Simulation summary

compound & space group & theory & result \\
\hline
rhombohedral PuCsTe$_2$ & R-3m & r2SCAN+rVV10 & mean electron effective mass 9.40 m_e \\
KLiZn$_2$Cl$_6$ & C2/c, monoclinic & HSE06 hybrid DFT & theoretical band gap 5.73 eV \\
tetragonal Al$_2$ScSi & I4/mmm & r2SCAN meta-GGA & mean interband ε2 from 800 to 2500 nm 32 \\
Sc3Zr2Sb3 & P63/mcm & r2SCAN meta-GGA & unscreened plasma energy of free electrons 3.04 eV; least unscreened plasma energy over polarisations 2.57 eV; lowest plasmon 16.32 eV; sunlight absorbed by an opaque piece 50 %; daylight through a 10 nm film 35 %; width of hyperbolic range 0.00 eV \\
tetragonal AuPd$_3$Sr$_2$As$_4$ & P-4m2 & r2SCAN meta-GGA & resistivity times mean free path along worst axis 38.1 ×10⁻¹⁶ Ω m² \\
monoclinic TcBa$_2$KO$_6$ & P2$_1$/c & r2SCAN meta-GGA & mean electron effective mass 1.50 m_e \\
Ba3Sr3Pd4 & Amm2 & r2SCAN meta-GGA & nearest neighbours (Pd–Pd) 2.85 Å; nearest neighbours (Sr–Pd) 3.25 Å; nearest neighbours (Ba–Pd) 3.32 Å \\
Y2Ni & Pnma & r2SCAN meta-GGA & plasma frequency 2.53 eV; rms Fermi velocity 2.33 ×10⁵ m/s; resistivity times mean free path 19.7 ×10⁻¹⁶ Ω m²; lowest plasma frequency 1.84 eV; highest plasma frequency 3.25 eV; resistivity times mean free path along best axis 12.6 ×10⁻¹⁶ Ω m² \\